Calculated properties

* IrV$_3$ in Fm-3m, neutral iridium monovacancy, 32-atom simulation cell, V-rich chemical potentials: PET-OMat-S (machine-learned potential) E$_{form}$ 2.7 eV
* AlIn$_5$As$_6$ in P-1, neutral indium monovacancy (site 3 of 3), pure-element reservoirs, 36-atom supercell: rev-vdW-DF2 (remark: doubtful: it includes the strain energy of another functional's geometry) E$_{form}$ 1.5 eV
* Zr$_4$ScSe$_8$ in R-3m, neutral zirconium monovacancy (site 2 of 2), pure-element reservoirs, 26-atom supercell: PET-OMAD-S (machine-learned potential) E$_{form}$ 4.5 eV
* SnGe$_{11}$ in C222, neutral germanium self-interstitial, 24-atom simulation cell, Sn-rich chemical potentials: DFT (LDA) (remark: doubtful: it includes the strain energy of another functional's geometry) E$_{form}$ 2.9 eV
* In$_3$GeO$_6$ in Cmc2$_1$, neutral germanium antisite on the indium site (5-fold site), pure-element reservoirs, 40-atom supercell: LAK (remark: doubtful: it includes the strain energy of another functional's geometry) E$_{form}$ 0.9 eV
* Ba2SrIn2As4 in P-1, neutral As vacancy (3-fold site), 36-atom cell, from the pure elements: DFT-r2SCAN E$_{form}$ 2.2 eV
* PdRb$_2$F$_5$ in P4/mmm, neutral fluorine monovacancy (6-fold site), pure-element reservoirs, 32-atom supercell: DFT-PBEsol E$_{form}$ 2.5 eV
* Ga$_5$InTeSe$_5$, neutral selenium monovacancy (site 1 of 5) in a sheet, pure-element reservoirs, 36-atom supercell: r2SCAN+rVV10 E$_{form}$ 2.8 eV
* ordered Ga$_{0.6}$Al$_{0.4}$As$_{0.8}$Sb$_{0.2}$ in Cm, neutral gallium monovacancy (site 2 of 3), pure-element reservoirs, 30-atom supercell: PET-OMat-S+D3(BJ) (machine-learned potential) E$_{form}$ 3.1 eV
* TiZr$_2$N in Immm, neutral interstitial carbon atom, pure-element reservoirs, 36-atom supercell: DFT-r2SCAN E$_{form}$ -2.0 eV
* Al$_2$Zn$_4$Ca in I4/mmm, neutral calcium monovacancy, pure-element reservoirs, 28-atom supercell: vdW-DF-cx E$_{form}$ 2.4 eV
* Sn$_2$AgTeSe$_3$ in R-3m, neutral tellurium antisite on the tin site (next to 6 Se), pure-element reservoirs, 28-atom supercell: DFT-r2SCAN E$_{form}$ 1.5 eV